At the PBEsol level, CsRbYInO4 in P2/m shows a hole mass (harmonic mean over directions) of 1.128 m_e, a shear modulus (Hill average) of 44.77 GPa, a Young's modulus (Hill average) of 114.9 GPa, a Poisson's ratio (Hill average) of 0.284 and a longitudinal speed of sound in a polycrystal of 4.954 km/s.
According to SOGGA, Hg4As5P3 in P1 (remark: doubtful) has a hole mass (harmonic mean over directions) of 0.476 m_e.
At the r2SCAN level, K2ZrH6 in P-62m shows a hole mass (harmonic mean over directions) of 2.584 m_e.
At the optB88-vdW level, Sr4GeS5 in I4 (remark: doubtful) shows a hole mass (harmonic mean over directions) of 1.459 m_e.
At the TASK level, Cs4TlI5 in I4 (remark: doubtful) shows a hole mass (harmonic mean over directions) of 3.520 m_e.
At the PBEsol level, K3RbTl4S4 in P3m1 shows a hole mass (harmonic mean over directions) of 1.065 m_e, a shear modulus (Hill average) of 8.41 GPa, a Young's modulus (Hill average) of 21.77 GPa, an elastic constant C11 of 30.47 GPa, an elastic constant C12 of 10.40 GPa and an elastic constant C13 of 12.47 GPa.
At the mBEEF level, CdMg3SeTe3 in Amm2 shows a hole mass (harmonic mean over directions) of 0.457 m_e.
At the r2SCAN+D3(BJ) level, Ca2OTe in I-42d shows a hole mass (harmonic mean over directions) of 1.883 m_e.
According to r2SCAN, Al2Ga2AsSb3 in Pmm2 has a hole mass (harmonic mean over directions) of 0.143 m_e, a highest zone-centre vibration of the computed cell of 338.4 cm⁻¹ and an energy of mixing from Ga4AsSb3 and Al4AsSb3 in the Pmm2 structure of 4.528 meV/atom.
According to BLYP, MgPb2S3 in Immm (remark: doubtful) has a hole mass (harmonic mean over directions) of 0.310 m_e.
At the PBEsol level, Li3Mg2BiO6 in C2/m (remark: doubtful) shows a hole mass (harmonic mean over directions) of 1.599 m_e.
At the HLE17 level, Mg2Be3STe4 in R3m shows a hole mass (harmonic mean over directions) of 0.572 m_e.
According to r2SCAN, Ba3SiO5 in P-43m (remark: doubtful) has a hole mass (harmonic mean over directions) of 1.034 m_e.
According to PBEsol, LiBiF4 in I41/amd has a hole mass (harmonic mean over directions) of 3.266 m_e.
According to SCAN+rVV10, LiBiSSe in R3m has a hole mass (harmonic mean over directions) of 0.835 m_e.
At the LDA level, Ag2Ga2SeSTe2 in P1 (remark: doubtful: the gap is so narrow that the bands may be inverted) shows a hole mass (harmonic mean over directions) of 0.090 m_e.
At the HSE06 level, Mg2ZnCd2O5 in Imm2 shows a hole mass (harmonic mean over directions) of 1.235 m_e, a shear modulus (Hill average) of 36.49 GPa, a Young's modulus (Hill average) of 99.34 GPa, a highest zone-centre vibration of the computed cell of 579.1 cm⁻¹, an energy of mixing from Mg2Zn3O5 and Mg2Cd3O5 in the Imm2 structure of 1.408 meV/atom and a Poisson's ratio (Hill average) of 0.361.
According to r2SCAN, K2BaSnI6 in R3 (remark: doubtful) has a hole mass (harmonic mean over directions) of 1.612 m_e.
According to TASK, K2TeO3 in P321 has a hole mass (harmonic mean over directions) of 3.507 m_e.
At the TASK level, In2SbP in P-4m2 shows a hole mass (harmonic mean over directions) of 0.102 m_e.
According to PBEsol, Hg2AgAlS4 in I-42m (remark: doubtful) has a hole mass (harmonic mean over directions) of 1.521 m_e.
According to MS-PBEl, LuHBr2 in P63/mmc has a hole mass (harmonic mean over directions) of 1.262 m_e.
According to HISS+SOC, CaZrO3 in Cmcm has a hole mass (harmonic mean over directions) of 0.941 m_e, a shear modulus (Hill average) of 72.27 GPa, a Young's modulus (Hill average) of 187.2 GPa, a Poisson's ratio (Hill average) of 0.295, a longitudinal speed of sound in a polycrystal of 7.232 km/s and a transverse speed of sound in a polycrystal of 3.898 km/s. As measured, CaZrO3 (Pnma) has a Young's modulus of 180 GPa (ceramic).
At the r2SCAN+D3(BJ)-ATM level, TiSi3C4 in Cm shows a hole mass (harmonic mean over directions) of 0.931 m_e.